{"formula": "hexagonal Ti₃Ru₂Sn₃ intermetallic", "sg": "P6̄2m, No. 189", "case": "(101̄0) facet, 18.8 Å slab", "xc": "AM05", "remark": "doubtful: it includes the strain energy of another functional's geometry", "surface energy per unit area [J/m²]": 1.92}
{"formula": "BaAgSeF", "sg": "P4/nmm", "case": "(100) surface, 6.5 Å film", "xc": "GGA-PBEsol", "surface energy per unit area [J/m²]": 0.63}
{"formula": "tetragonal RhPt₂Al₃ intermetallic", "sg": "P4/mmm, No. 123", "case": "(110) facet, 6.2 Å slab", "xc": "GGA-PBEsol", "surface energy per unit area [J/m²]": 1.70}
{"formula": "Pd8As2P", "sg": "C2/m", "case": "(100) surface, 20.2 Å film", "xc": "GGA-PBEsol", "surface energy per unit area [J/m²]": 1.24}
{"formula": "tetragonal Ta₂Al intermetallic", "sg": "I4₁/amd, No. 141", "case": "(001) facet, 12.9 Å slab", "xc": "r2SCAN+SOC", "surface energy per unit area [J/m²]": 2.25}
{"formula": "monoclinic Fe₂ScYCGe₂ (010) surface", "sg": "Cm, No. 8", "case": "7.7 Å slab", "xc": "MACE-MPA-0 (machine-learned potential)", "surface energy per unit area [J/m²]": 1.68}
{"formula": "Ru3Co2Cu", "sg": "Amm2", "case": "(010) surface, 7.9 Å film", "xc": "r²SCAN", "remark": "doubtful: it includes the strain energy of another functional's geometry", "surface energy per unit area [J/m²]": 2.61}
{"formula": "tetragonal MgSc₃Ir₂ intermetallic", "sg": "P4/mmm, No. 123", "case": "(110) facet, 4.4 Å slab", "xc": "PET-MAD-S 1.6 (machine-learned potential)", "surface energy per unit area [J/m²]": 1.40}
{"formula": "tetragonal Zr₈Bi intermetallic", "sg": "I4/mmm, No. 139", "case": "(001) facet, 4.2 Å slab", "xc": "HSE", "remark": "doubtful: it includes the strain energy of another functional's geometry", "surface energy per unit area [J/m²]": 1.40}
{"formula": "trigonal MoRhCo₂ intermetallic", "sg": "P3m1, No. 156", "case": "(112̄0) facet, 5.3 Å slab", "xc": "DFT-LDA", "remark": "doubtful: it includes the strain energy of another functional's geometry", "surface energy per unit area [J/m²]": 3.06}
{"formula": "orthorhombic Li₃ClI₂ (100) surface", "sg": "Imm2, No. 44", "case": "6.4 Å slab", "xc": "BEEF-vdW", "remark": "doubtful: it includes the strain energy of another functional's geometry", "surface energy per unit area [J/m²]": 0.19}
{"formula": "tetragonal LaScPt₂Zn intermetallic", "sg": "I4̄m2, No. 119", "case": "(100) facet, 6.1 Å slab", "xc": "HSE", "remark": "doubtful: it includes the strain energy of another functional's geometry", "surface energy per unit area [J/m²]": 1.19}